First-principles data

formula  space group  case  theory  remark  result
O vacancy with added H near the amorphous Al2O3/amorphous SiO2 interface  -  at a depth of 0.6 Å in amorphous Al2O3 from interface 1  TASK  one site in one model; includes a wider rearrangement of the stack; the same calculation in HSE06 missed its lab check  (+1/-1) charge transition level above the a-Al2O3 VBM 4.42 eV
the gas-phase dissociation PbOCl2⁻ → PbOCl + Cl⁻  -  -  ωB97M-V//ωB97X-D3(BJ)  not checked against measurements  energy change on dissociation at 0 K 2.05 eV
bare Mo(110) surface  -  reaction Ru(EtCp)2 → C14H17Ru* + H* (by C-H scission; Ru(EtCp)2 = bis(ethylcyclopentadienyl)ruthenium) at a full inhibitor layer of aniline (bound by aniline → C6H6N* + ½ H2; 2.6 per nm²), at a gas pressure of 10 Pa, in a 1.54 nm² simulation cell  transition-state theory on rev-vdW-DF2//r²SCAN+rVV10  not checked against measurements; an unconfirmed saddle; with estimated vibrations  Arrhenius Ea of the reaction from the adsorbed state at 250 °C 2.25 eV; log10 of the rate constant from the adsorbed state in s⁻¹ at 250 °C -8.8; lg of the reactive collision probability at the surface at 250 °C -21.5
α-cristobalite SiO2(101) with 4.9 single silanols per nm²  -  reaction O-H* + Hf(MeCp)2Me(OMe) → O-Hf(MeCp)Me(OMe)* + MeCpH (first ligand exchange), 1.63 nm² cell  transition-state theory on HSE06-D3(BJ)//r²SCAN+rVV10  r2SCAN+rVV10 missed its lab check on barriers  log10 k_ads→TS (k in s⁻¹) at 100 °C -3.4; log10 k_ads→TS (k in s⁻¹) at 200 °C 0.0; log10 k_ads→TS (k in s⁻¹) at 300 °C 2.2; log10 k_ads→TS (k in s⁻¹) at 400 °C 3.7
isolated neutral As–Te atom pair  -  spin treatment: unrestricted, state: lowest found  scalar-relativistic r²SCAN  the basis may hold a barely bound electron too tightly  expectation value of S² at a separation of 0.4 Å 0.75
Σ3 [1-10]((11-1)/(-1-15)) asymmetric tilt GB of fcc Al  -  -  PBEsol  the same calculation in r2SCAN missed its lab check  GB energy 0.422 J m⁻²
InCl2(NH3)⁺ → InCl2⁺ + NH3 (gas phase)  -  -  ωB97M-V//ωB97X-D3(BJ)  not checked against measurements  energy change on dissociation at 0 K 2.02 eV
pristine NiAl (110) facet  -  intact adsorbed ZrCl4, adsorbed at an areal density of 1.08/nm²  r²SCAN on r²SCAN+rVV10 geometries  -  Φ_(surface+adsorbate) 4.84 eV
gaseous TeMe(NEtMe)  -  -  PBE0-D3(BJ)  -  μ 1.52 D; HOMO energy level -5.81 eV; calculated ε_LUMO − ε_HOMO 5.14 eV; vibrational zero-point energy 384.8 kJ mol⁻¹; standard absolute molar entropy, 298 K 403 J/(mol K); strongest IR band position (harmonic) 2966 cm⁻¹
surface-hydroxylated (0001) α-Al2O3 (areal density of bridging OH = 15.3 nm⁻²)  -  O atom (in a molecule with no bond to the surface; bonded to H and C; accepting 2 H bonds from O, donating an H bond to O) of intact adsorbed iPrOH, adsorbed at an areal density of 0.73/nm²  r²SCAN ΔSCF on r²SCAN+rVV10 geometries  -  O 1s core-level binding energy (CLBE, from the surface's pre-adsorption vacuum level, aligned to one measured peak) 536.54 eV; O 1s binding energy shift relative to the substrate peak 2.30 eV; initial-state component of the O 1s binding energy shift with respect to the substrate line 1.52 eV; O 1s XPS shift due to final-state effects, measured from the substrate's own peak 0.78 eV
the gas-phase ion-pair formation e⁻ + ZnMeEt → ZnEt⁺ + CH3⁻ + e⁻  -  -  ωB97M-V//ωB97X-D3(BJ)  not checked against measurements  reaction threshold energy from thermochemistry at 0 K 10.04 eV
the reaction CH3C(O)CHC(CH2)O* → CH2C(O)CHC(CH2)O* + H* on Co(0001)  -  -  r²SCAN+rVV10//rev-vdW-DF2  the same calculation in rev-vdW-DF2 missed its lab check  reaction barrier measured from the adsorbed reactant 0.96 eV
the third transition state in the aqueous cleavage of the Si-O bond of Si(OSiH3)3-OSiH3 (a cluster model of SiO2) by HF  -  3 further explicit waters, etchant at 1 mol/L, associative path; at this point: Si-O breaks  B3LYP-D4/C-PCM  -  Si(central)–O(leaving) bond length 2.247 Å; magnitude of the imaginary frequency ν‡ 105 cm⁻¹
Ni-doped antipolar orthorhombic Pbca ZrO2 with 6.25% Ni on the cation sites and 3.12% charge-compensating O vacancies on the O sites  -  0 GPa, Zr30Ni2O62 quasirandom supercell, single configuration  HSE06 on r²SCAN+rVV10 geometries  not checked against measurements  offset of the highest occupied level from that of the polar Pca2_1 phase, aligned at the anions -0.23 eV; conduction band minimum relative to that of the polar Pca21 phase (aligned at the anions) -0.21 eV
Ga2O3 in the amorphous state  -  O atom (bonded to 3 Ga at 1.87 to 1.94 Å), quenched structure 2, no defects  HSE06 on r²SCAN geometries  such values missed their lab check; a learned potential made the glass  ¹⁷O C_Q 6.16 MHz
adsorbate-free GaP(110)  -  recoil ejection of P from the surface, single recoil event of 8.15 eV, P knocked outward at 0° to the surface normal, starting 0.01 Å below the highest atom, 3 P-Ga bonds to the substrate, 1.25 nm² supercell at 0 K  r²SCAN molecular dynamics  -  pull-back force on P at 7.69 fs 2.92 eV/Å; pull-back force on P at 16.18 fs 4.02 eV/Å; pull-back force on P at 24.52 fs 3.38 eV/Å; pull-back force on P at 36.72 fs 1.85 eV/Å; pull-back force on P at 51.26 fs 1.24 eV/Å; pull-back force on P at 70.74 fs 0.55 eV/Å
CH4 adsorbed on the hydroxylated (110) surface of rutile SnO2 carrying 4.7 terminal and 4.7 bridging OH per nm²  -  molecular adsorption, coverage 0.78 nm⁻²  rev-vdW-DF2//r²SCAN+rVV10  not checked against measurements; depends on the slab's thickness  adsorption energy (negative if bound) -0.14 eV
gaseous BCl3  -  name: boron trichloride  PBE0-D3(BJ)//ωB97X-D3(BJ)  -  first vertical ionization energy 11.30 eV; adiabatic ionization energy 11.23 eV
loss of one H atom from adsorbed CH3CH2CH2CH to the surface, forming CH3CH2CH2C* and H*, on Si-terminated WSi2(112) in the tetragonal phase  -  -  RPBE//rev-vdW-DF2  not checked against measurements  ΔE of reaction with adsorbates at infinite separation -0.24 eV
gas-phase ligand-exchange intermediate (reactants MoO2F2 + AlH3, products MoH(O)2F + AlH2F)  -  singlet, whose only reacting bonds are the old Mo-F and the new Mo-H, off the path  ωB97X-D3(BJ)  -  distance between the Mo and F atoms whose bond is broken in the reaction 1.84 Å; MBO(Mo–F) for the bond broken during the reaction 0.86; distance between the Al and H atoms whose bond is broken in the reaction 3.30 Å; MBO(Al–H) for the bond broken during the reaction 0.00; Mo–H separation for the bond created by the reaction 1.67 Å; Mo–H Mayer BO (bond made in the reaction) 0.95
3C-SiC  F-43m  Si vacancy defect (Vac_{Si}), 3C polytype, charge -1, spin 3/2, about Td symmetry, nucleus: Si with 4 C at 1.88 to 1.89 Å, 3.58 Å from the atom with the most spin, mean of 6 alike  r²SCAN on HSE06 geometries  -  spin density integrated over the atom's Voronoi cell 0.000 electrons
a-HfO2/a-In3GaZn2O8 interface with a nearby oxygen vacancy  -  6.3 Å into the amorphous In3GaZn2O8 from interface 2, total charge +1, reaction: H in the O vacancy → the vacancy + H on a nearby anion  HSE06 + transition-state theory with a kT/h prefactor  one path at one site in one model; may include a change elsewhere in the stack; not checked against measurements  lg(kf/s⁻¹), ZPE-corrected, at 125 °C -4.3; lg(kf/s⁻¹), ZPE-corrected, at 400 °C 3.0
In-Ga-Zn oxide (amorphous, 1:3:2 metal atomic ratio)  -  Ga atom (neighbours O at 1.87, 1.88 and 1.89 Å; nearest metal Zn at 2.69 Å; 1.77 Å from the defect) with the most spin in its sphere at an O vacancy (charge +1; the missing O was bonded to 2 Ga and 2 Zn; nearest metals Zn at 1.4 Å, Ga at 1.8 Å, Zn at 2.3 Å, Ga at 2.3 Å and Ga at 3.4 Å)  LAK on r²SCAN geometries  not checked against measurements; a learned potential made the glass; the isotropic part lacks core polarization; this form is never the stable one in HSE06  ⁶⁹Ga isotropic HFC constant 2381 MHz; ⁶⁹Ga principal hyperfine coupling (smallest in magnitude) 2302 MHz; ⁶⁹Ga hyperfine coupling Ayy (intermediate-magnitude principal value) 2306 MHz; ⁶⁹Ga hyperfine principal value (largest in magnitude) 2534 MHz
oxygen-deficient m-HfO2, S.G. P21/c, 6.25% of the oxygen sublattice vacant without charge compensation  -  relaxed lattice, Hf32O60 simulation cell  r²SCAN+rVV10  not checked against measurements  short lattice constant of the pseudocubic cell 5.077 Å; intermediate-length cell edge in the pseudocubic setting 5.188 Å; longest pseudocubic axis 5.217 Å